First-principles data

bare W(110), surface W atom (bonded to 10 W, and to 2 C and Co of the adsorbate; 0.1 Å below the adsorbate-free surface's top heavy atom) beside intact adsorbed CoCp(CO)2, coverage 0.88 per nm² by PBEsol ΔSCF on r²SCAN+rVV10 geometries (remark: its lab check passed, but had no case like this; at best metastable, as a reacted form is lower) -> core-level W 4f7/2 binding energy (from the Fermi level, calibrated to one measured line) 30.95 eV, core-level W 4f7/2 binding-energy shift (relative to the substrate's own line) -0.45 eV
pristine (-111) facet of m-HfO2, W atom (in Cl5W; bonded to 5 Cl, and to O of the surface) of reacted WCl6 (split into Cl5W (on Hf and O) and Cl (on Hf)), adsorbate coverage of 0.76 per nm² by PBEsol ΔSCF on r²SCAN+rVV10 geometries (remark: its lab check passed, but had no case like this; its calibration, in a metal, may not carry over; other products may be lower; less sure, as electrons probably drifted into a level that the hole pulls down; less sure for a transition metal in a compound) -> core-level W 4f7/2 binding energy (from the vacuum level of the adsorbate-free surface, calibrated to one measured line) 40.58 eV